DFT results

[PET-MAD-S 1.6+D3(BJ) (machine-learned potential)] CdGaAlSTeSe2 (P1): polycrystalline shear modulus in the Voigt-Reuss-Hill approximation = 20.76 GPa, aggregate Young's modulus Y (VRH) = 52.74 GPa, highest phonon frequency at q = 0 for the cell used in the calculation = 414.7 cm-1, mixing enthalpy with respect to P1 CdGaAlSSe₃ and P1 CdGaAlSTe₃ = 8.823 meV atom⁻¹, Poisson's ratio (Hill) = 0.270, longitudinal sound velocity vl (polycrystalline) = 3.732 km s⁻¹
[MS2] CuAgBi (P6₃mc), on the lattice of CuInBi: N(E) within ~0.2 eV of EF = 0.416 states/eV per atom
[vdW-DF3-opt2] Ni3SnN (Pm-3m), +3% biaxial strain in the (111) plane: N(E) within ~0.2 eV of EF = 0.768 states/eV per atom, strain energy = 10.29 meV atom⁻¹, avg. in-plane stress (+ = tension) = 4.746 GPa
[LDA] CoSn₄ (Ccce): N(E) within ~0.4 eV of EF = 0.432 states/eV per atom
[HSE] GeBiO2I (I4mm): threshold energy for strong absorption (10 per micrometer) = 3.719 eV, optical reflectivity at a wavelength of 589 nm = 19.60 %, refractive index at 589 nm = 2.589, extinction coefficient k at 589 nm = 0.000, refractive index at 193 nm = 2.155, extinction coefficient k at 193 nm = 2.132
[r2SCAN+rVV10] GeBi₂Te₄ (R3̄m), -3.6% uniaxial strain along [1-100]: calculated VBM–CBM gap = 0.6 eV [experiment: unstrained GeBi2Te4 (R-3m): band gap 0.18 eV]
[GGA-PBEsol] Ru₅Ni (P4/mmm) (remark: without LO-TO splitting): highest phonon wavenumber at q = 0 (without LO–TO splitting) = 253 cm-1
[OFR2] TiWRhGa (Imm2): N(E) within ~0.4 eV of EF = 1.225 states/eV per atom